First-principles data

HgS (P63mc), at 12 GPa by DFT (PBEsol) => a 3.967 Å, cell length c 13.05 Å, theoretical density 8.689 g/cm^3, mean nearest-neighbor separation 2.432 Å, average Hg-site bond length (4 nearest neighbors) 2.435 Å [observed: HgS (cinnabar, P3121) at ambient pressure: density 8.12 g/cm³ (293 K)]
MnNiCl4 (P4/nbm) by DFT (PBEsol) => total magnetic moment per atom 0.5 μB per atom